Calculated properties

According to r2SCAN, Ca2MgCu [Cmcm, No. 63] has an electronic DOS at the Fermi energy of 0.72 per eV per atom.
According to r2SCAN, Sc6O [Pnma] has an electronic DOS at the Fermi energy of 0.80 per eV per atom.
According to r2SCAN, Ca2Mg12Au7 [P-6, No. 174] has an electronic DOS at the Fermi energy of 0.40 per eV per atom.
According to r2SCAN, Sc6MnIr5 [Cmmm, No. 65] has an electronic DOS at the Fermi energy of 0.30 per eV per atom.